{"compound": "an O vacancy with added H near the interface of amorphous SiO2 on amorphous InGaZnO4 (model 2)", "system": "3.2 Å into the amorphous InGaZnO4 from interface 1", "method": "DFT-r2SCAN", "remark": "one site in one model; the passivant doesn't stay bonded at the defect; includes a wider rearrangement of the stack; an unsure charge correction; not checked against measurements", "binding energy (positive if bound) relative to interstitial H 5.0 Å into the amorphous InGaZnO4 (Fermi level at the CBM of amorphous InGaZnO4) [eV]": 1.46}